DFT results

1. ScCuGa2 in P4/mmm, Hf substituting for Sc, 1 in 8: DFT-PBEsol energy of substitution 0.10 eV
2. antiperovskite Sr$_{3}$NSb: DFT-PBEsol polycrystalline shear modulus in the Voigt-Reuss-Hill approximation 41.29 GPa, Young's modulus E in the Hill approximation 97.31 GPa, elastic stiffness c11 111.1 GPa, elastic stiffness c12 20.08 GPa, elastic stiffness c44 38.69 GPa, ν$_{H}$ 0.178
3. CrRuPt$_{4}$ in Amm2: DFT-r2SCAN (remark: doubtful) N(E) within ~0.4 eV of E$_{F}$ 0.987 states/eV per atom, spin polarization P close to the Fermi level 37.64 %, largest single-site spin moment (m$_{max}$) 3.198 μB, ΔE$_{mix}$ vs. P-62m CrRu$_{5}$ and P-62m CrPt$_{5}$ -20.66 meV/atom
4. Sc4P3Te in P63/mmc: DFT-HSE06 N(E) within ~0.4 eV of E$_{F}$ 0.215 states/eV per atom, polycrystalline shear modulus in the Voigt-Reuss-Hill approximation 65.13 GPa, Young's modulus E in the Hill approximation 159.1 GPa, elastic stiffness c11 176.1 GPa, elastic stiffness c12 52.24 GPa, elastic stiffness c13 59.86 GPa
5. Ti8C3N4 in C2/m, Si substituting for C (site 2 of 2), 1 in 6: MS0 (remark: doubtful: it includes the strain energy of another functional's geometry) energy of substitution 4.50 eV
6. TaFeCo$_{2}$As$_{2}$ in Pmc2$_{1}$: DFT-r2SCAN net magnetization 0.77 Bohr magnetons per atom
7. rutile SnO$_{2}$, substitutional Ru on the Sn site, 1-in-8 replacement: DD-PBE0 calculated maximum bandgap in the neighbourhood of the Fermi energy 3.166 eV, calculated energy gap between occupied and unoccupied states 3.166 eV, total spin magnetic moment of the cell 2 μB, largest single-site spin moment (m$_{max}$) 1.365 μB [measured: SnO2 (P42/mnm): band gap = 3.6 eV (n-type)]
8. TiTe5 in Cmcm, sheet, 1 layer: DFT-r2SCAN calculated E$_{gap}$ 0.00 eV
9. KBaHgSb in F-43m: DFT-r2SCAN calculated direct band gap 1.468 eV
10. Y$_{2}$Sb(100) surface in I4/mmm, 4.4 Å thick layer: DFT-PBEsol N(E) within ~0.2 eV of E$_{F}$ 1.724 states/eV per atom
11. TiTaW14 in Cmmm, neutral He interstitial, 32-atom cell: DFT-PBEsol (remark: doubtful: the cell isn't fully relaxed) N(E) within ~0.4 eV of E$_{F}$ 0.414 states/eV per atom
12. PbZnSeTe in P3m1, sheet, 1 layer: SOGGA calculated direct band gap 1.293 eV
13. HgZn2S2Te in Imm2: DFT-PBEsol (remark: without LO-TO splitting) ω$_{max}$(Γ) 307 cm-1
14. Ti$_{2}$V$_{2}$AlN$_{3}$ in P6$_{3}$/mmc, substitutional S on the N site (next to 6 Ti), S doping level: 5.56%: DFT-r2SCAN N(E) within ~0.4 eV of E$_{F}$ 0.541 states/eV per atom
15. Cd₅SSeTe₃ in R3m: DFT-PBEsol lowest optical phonon frequency at Γ (imaginary shown as negative) 19.23 cm-1
16. NbSi$_{2}$C$_{3}$(010) surface in Imm2, 9.7 Å thick layer: HSEsol calculated E$_{gap}$ 0.00 eV
17. Sr$_{2}$IrPt$_{3}$Al$_{4}$ in P-4m2: DFT-r2SCAN N(E) within ~0.4 eV of E$_{F}$ 0.427 states/eV per atom
18. HgRhF$_{6}$ in R-3, neutral Hg self-interstitial, 32-atom supercell: DFT-PBEsol N(E) within ~0.4 eV of E$_{F}$ 0.628 states/eV per atom, spin polarization P close to the Fermi level -30.11 %, total spin magnetic moment of the cell 1.994 μB, largest single-site spin moment (m$_{max}$) 0.334 μB
19. MgCd$_{5}$HgTe$_{7}$ in P1: WC calculated maximum bandgap in the neighbourhood of the Fermi energy 0.641 eV, calculated energy gap between occupied and unoccupied states 0.641 eV
20. BaAu$_{2}$GaGe in Cmme, substitutional Sn on the Ga site, 1-in-6 replacement: DFT-HSE06 N(E) within ~0.4 eV of E$_{F}$ 0.397 states/eV per atom
21. MgZn$_{5}$B$_{2}$N$_{6}$ in I4/mmm: DFT (LDA) (remark: doubtful: it includes the strain energy of another functional's geometry) E$_{form}$ -0.34 eV/atom
22. barite-type BaCrO$_{4}$(100) surface, 4.5 Å thick layer: DFT-PBEsol IP 6.76 eV
23. β-TeO$_{3}$, substitutional Ir on the Te site, 1-in-8 replacement: DFT-HSE06 unit-cell edge length a 4.940 Å, unit cell dimension c 13.00 Å, average distance from the dopant site to its 6 nearest neighbors 1.909 Å, volume change per atom -0.314 %
24. CaCO$_{3}$-IIIb(010) surface, 12.1 Å thick layer: HISS calculated E$_{gap}$ 7.30 eV
25. CdHg3SeTe3 in Amm2, neutral Se vacancy, 32-atom cell, from the pure elements: PET-OMAD-S (machine-learned potential) ΔE$_{f}$ 1.91 eV
26. Tl3ClBr2 in Immm, (001) surface, 13.7 Å film: DFT-PBEsol IP 5.41 eV
27. ULa$_{2}$O$_{6}$(11-20) surface in P-3m1, 7.8 Å thick layer: HISS+SOC calculated E$_{gap}$ 3.73 eV
28. UFe₂Si₂ in #139: SevenNet-0 (machine-learned potential) E$_{form}$ -0.56 eV/atom
29. TaNb$_{7}$N$_{5}$ in Amm2: r2SCAN+SOC N(E) within ~0.4 eV of E$_{F}$ 0.508 states/eV per atom
30. SnTe$_{3}$(110) surface in P4/mmm, 12.6 Å thick layer: MS-PBEl (remark: doubtful) N(E) within ~0.2 eV of E$_{F}$ 0.423 states/eV per atom
31. Nb$_{4}$CoAs(101) surface in P4/mcc, 5.9 Å thick layer: SevenNet-l3i5 (machine-learned potential) γ$_{surf}$ 1.61 J/m2
32. Ti$_{5}$In$_{2}$Sn(100) surface in I4/mmm, 6.2 Å thick layer: DFT-r2SCAN calculated E$_{gap}$ 0.00 eV